crystal  symmetry  functional  result
hexagonal CoMg₂Ge  P6₃/mmc, no. 194  r²SCAN  average Bader volume of Mg 6.7 Å3; average Bader volume of Co 26.6 Å3; average Bader volume of Ge 24.7 Å3
tetragonal PdNiBaAs₂  I4̄m2, no. 119  r²SCAN  average Bader volume of Ba 26.5 Å3; average Bader volume of Ni 14.3 Å3; average Bader volume of Pd 19.0 Å3; average Bader volume of As 23.7 Å3
NaZn(CO3)(OH)  Pc  r²SCAN  average Bader volume of Na 8.6 Å3; average Bader volume of Zn 10.4 Å3; average Bader volume of H 1.6 Å3; average Bader volume of C 3.1 Å3; average Bader volume of O 15.0 Å3
Ba3Lu2WO9  P-3m1  r²SCAN  average Bader volume of Ba 23.0 Å3; average Bader volume of Lu 11.4 Å3; average Bader volume of W 8.5 Å3; average Bader volume of O 13.9 Å3
Ba4SeS3  P2/m  r²SCAN+rVV10  average Bader volume of Ba 28.7 Å3; average Bader volume of Se 40.0 Å3; average Bader volume of S 36.3 Å3
orthorhombic PtIrRh₁₄  Amm2, no. 38  r²SCAN  average Bader volume of Rh 13.7 Å3; average Bader volume of Ir 15.2 Å3; average Bader volume of Pt 15.4 Å3
tetragonal FeNi₂Si  P4/mmm, no. 123  r²SCAN  average Bader volume of Ni 10.8 Å3; average Bader volume of Fe 10.0 Å3; average Bader volume of Si 11.6 Å3
monoclinic SnCaKCl₅  C2/c, no. 15  r²SCAN+rVV10  average Bader volume of K 21.7 Å3; average Bader volume of Ca 13.4 Å3; average Bader volume of Sn 24.1 Å3; average Bader volume of Cl 34.6 Å3
tetragonal In₂Y₂Sr  P4/mbm, no. 127  r²SCAN  average Bader volume of Sr 23.6 Å3; average Bader volume of Y 22.7 Å3; average Bader volume of In 42.9 Å3
LaNi4Zn  F-43m  r²SCAN  average Bader volume of La 18.3 Å3; average Bader volume of Ni 13.3 Å3; average Bader volume of Zn 14.4 Å3
Zr2CrZn16  R3m  r²SCAN  average Bader volume of Zr 16.8 Å3; average Bader volume of Cr 13.4 Å3; average Bader volume of Zn 14.7 Å3
monoclinic Au₅Pd₄Y  C2/m, no. 12  r²SCAN  average Bader volume of Y 13.5 Å3; average Bader volume of Pd 16.4 Å3; average Bader volume of Au 18.9 Å3
tetragonal CrGaNiO₄  P4₁22, no. 91  r²SCAN+U  average Bader volume of Ni 8.3 Å3; average Bader volume of Ga 8.8 Å3; average Bader volume of Cr 7.5 Å3; average Bader volume of O 11.5 Å3
trigonal NiTlKF₆  P3̄1c, no. 163  r²SCAN+U  average Bader volume of K 20.8 Å3; average Bader volume of Tl 15.7 Å3; average Bader volume of Ni 8.8 Å3; average Bader volume of F 16.6 Å3
LiEuBS3  Pnma  r²SCAN  average Bader volume of Li 3.6 Å3; average Bader volume of Eu 19.5 Å3; average Bader volume of B 4.5 Å3; average Bader volume of S 29.4 Å3
tetragonal Al₃Pt₄Sr₂Ge  P4̄m2, no. 115  r²SCAN  average Bader volume of Sr 17.5 Å3; average Bader volume of Pt 30.4 Å3; average Bader volume of Al 7.6 Å3; average Bader volume of Ge 17.2 Å3